Simulation summary

gas-phase conversion of W(CH₃)₆ to W(CH₃)₅Cl via protonolysis by HCl with release of CH₄
functional: transition-state theory with Eckart tunneling on PBE0-D3(BJ)//ωB97X-D3(BJ)
remark: the same calculation in ωB97M-V missed its lab check on rates
log10 of the rate constant in cm³ molecule⁻¹ s⁻¹ (100 °C, high-pressure limit): -18.6
log10 of the rate constant in cm³ molecule⁻¹ s⁻¹ (200 °C, high-pressure limit): -17.6
log10 of the rate constant in cm³ molecule⁻¹ s⁻¹ (300 °C, high-pressure limit): -16.9
log10 of the rate constant in cm³ molecule⁻¹ s⁻¹ (400 °C, high-pressure limit): -16.5